First-principles data

Within PET-OMAD-S (machine-learned potential), La<sub>2</sub>AgAuSi<sub>2</sub> (space group C2/m) (remark: doubtful: the cell and its end members may not have kept one structure) is found to have a ΔH<sub>mix</sub> relative to LaAuSi (P63/mmc) and LaAgSi (P63/mmc) of 2.063 meV/atom.